Formula & System & Method & Remark & Intensity-weighted centroid of the harmonic frequencies [1/cm] \\
\hline
α-cristobalite SiO2(101) with a single-silanol density of 4.9 nm⁻² & band of the umbrella of CH3 bonded to Si (3 modes per cell) at the reacting site before the step O-SiMe3* + Al2Me6 → O-Al2Me5* + SiMe4 (earlier: SiMe3(NMe2) binds at O-H and loses NMe2 as HNMe2), cell covering 1.6 square nanometres & PBEsol & such values missed their lab check in r2SCAN+rVV10 & 1216 \\